DFT results

Task: estimate the rev-vdW-DF2 result for CH3C(C)CH adsorbed on Ru(0001) precovered with 3.9 N per nm² (1.02 nm² cell) (remark: the layer rearranges into a higher form than its reference, and a lower one may exist; the search may have missed a lower arrangement of the layer).
Answer: closest C(ads)–Ru(surf) contact 1.96 Å, length of the longest C-C bond within the adsorbed species 1.50 Å and C–H bond distance in the adsorbate 1.10 Å